TM run on CoCu (Pm-3m, #221) finished: formation enthalpy = 0.28 eV per atom
PET-MAD-S 1.6 (machine-learned potential) run on ScTaB4 (P6/mmm, #191) finished: formation enthalpy = -0.91 eV per atom
DFT-LDA run on TaSi (P-6m2, #187) finished: formation enthalpy = -0.32 eV per atom
r²SCAN run on EuAl2GaSi (I4mm) finished: formation enthalpy = -0.42 eV per atom
r2SCAN+rVV10 run on MnIrBr6 (R-3, #148) finished: formation enthalpy = -0.81 eV per atom
r²SCAN run on CaYB2O6 (R-3, #148) finished: formation enthalpy = -2.93 eV per atom
GGA-PBEsol run on CoPdSn4 (P4/mmm, #123) finished: formation enthalpy = -0.28 eV per atom
optB86b-vdW run on gallium antimonate (F-43m, #216) finished: formation enthalpy = -1.32 eV per atom
GGA-PBEsol run on Ag4In3SnSb4 (Pm, #6) finished: formation enthalpy = 0.03 eV per atom
r²SCAN run on NbMn4Pb (F-43m, #216) finished: formation enthalpy = 0.17 eV per atom
LAK run on Tl2AgRhH6 (P-3m1, #164) finished: formation enthalpy = -0.01 eV per atom
r²SCAN run on W2Ru3Pt3 (P-6m2, #187) finished: formation enthalpy = -0.18 eV per atom
r2SCAN+rVV10 run on Ti2Ni5Pd (I4/mmm, #139) finished: formation enthalpy = -0.45 eV per atom
PET-OMAD-S (machine-learned potential) run on MgAgIn (F-43m) finished: formation enthalpy = -0.11 eV per atom
MACE-MPA-0 (machine-learned potential) run on RhIrNi2Al4 (Pmm2) finished: formation enthalpy = -0.83 eV per atom
DFT-LDA run on HgCd3S2Te2 (P3m1) finished: formation enthalpy = -0.40 eV per atom